Sc6PdTe2 (space group P-62m, hexagonal) / DFT-r2SCAN / plasma frequency ωp: 2.11 eV / √⟨v_F²⟩: 1.96 ×10⁵ m/s / interconnect figure of merit ρλ: 24.7 ×10⁻¹⁶ Ω m² / minimum unscreened plasma frequency: 1.23 eV / plasma frequency along the direction where it is highest: 3.22 eV / figure of merit ρλ along the optimal transport axis: 11.6 ×10⁻¹⁶ Ω m²
Dy2O3 (space group R-3c, rhombohedral) / r2SCAN shifted to the HSE06 gap (remark: 4f levels left out) / photon energy hν at the 1 per micron onset of direct absorption: 6.02 eV / theoretical absorption onset relative to the band gap: 0.21 eV / photon energy hν at the 10 per micron onset of direct absorption: 6.39 eV / direct optical absorption coefficient α at λ = 589 nm: 0.00 per μm / ideal solar cell efficiency for a 0.5 μm thick absorber with direct absorption only: 0.0 %
SrAcZn2 (space group Fm-3m, cubic) / DFT-r2SCAN / Im ε_inter at ħω = 0.5 eV: 36 / Im ε_inter at ħω = 0.75 eV: 48 / Im ε_inter at ħω = 1 eV: 35 / Im ε_inter at ħω = 1.25 eV: 24 / Im ε_inter at ħω = 1.5 eV: 20 / Im ε_inter at ħω = 2 eV: 20
C7H6BNO3 (space group P2_1/c, monoclinic) / r2SCAN+rVV10 / ΔHf: -0.41 eV per atom
CaAl2O4 (space group P2_1/m, monoclinic) / DFT-r2SCAN / modulus of rigidity (G): 100 GPa / E: 251 GPa / lateral contraction ratio ν: 0.25 / ρ: 3.63 g/cm³ / bulk modulus −V(∂P/∂V): 168 GPa / A^U: 0.85; vs measured: CaAl2O4 (orthorhombic): density 2.98 g/cm³ (single crystal)
SrCa2MgBr8 (space group P2/m, monoclinic) / r2SCAN+rVV10 / VB1–VB2 splitting: 0.00 eV
Y2Rh3Cu (space group R-3m) / DFT-r2SCAN / Im ε_inter at ħω = 3 eV: 14 / Im ε_inter at ħω = 5 eV: 7.5
CsCl-type CaHg / DFT-r2SCAN / ħω_p (intraband, unscreened): 6.69 eV / lowest plasmon excitation energy: 6.83 eV / localized surface plasmon resonance quality factor −ε1/ε2 at 633 nm: 1.7 / solar absorptance αs (opaque): 25 % / luminous transmittance of a 10 nm thick film: 54 % / average interband ε₂ between 800 and 2500 nm: 11